{"formula": "ordered In0.25Al0.75P(010)", "sg": "Cm", "case": "slab thickness = 9.8 Å", "xc": "HISS", "electron affinity [eV]": 3.63}
{"formula": "NaCaP", "sg": "F-43m", "case": "(110) surface, 14.2 Å film", "xc": "hybrid DFT (HSE06)", "electron affinity [eV]": 2.26}
{"formula": "Al1 N6 Sc4 Y1(100)", "sg": "C2/m", "case": "slab thickness = 9.5 Å", "xc": "DFT (r2SCAN)", "electron affinity [eV]": 2.48}
{"formula": "Br6 Fr2 Pd1(111)", "sg": "Fm-3m", "case": "slab thickness = 18.6 Å", "xc": "DFT (r2SCAN)", "electron affinity [eV]": 5.24}
{"formula": "Ag1 F2(010)", "sg": "Pbcn", "case": "slab thickness = 5.3 Å", "xc": "HISS+SOC", "electron affinity [eV]": 7.87}
{"formula": "Al5 As4 N1(010)", "sg": "Cm", "case": "slab thickness = 3.8 Å", "xc": "HISS", "electron affinity [eV]": 3.26}
{"formula": "S1 Sb6 Se3 Te5", "sg": "Cm", "case": "two-dimensional (2D) nanosheet, layer count 2", "xc": "DFT (LDA)", "remark": "doubtful", "electron affinity [eV]": 4.78}
{"formula": "zinc-blende BePo(110)", "sg": "F-43m", "case": "slab thickness = 10.3 Å", "xc": "HISS+SOC", "electron affinity [eV]": 3.27}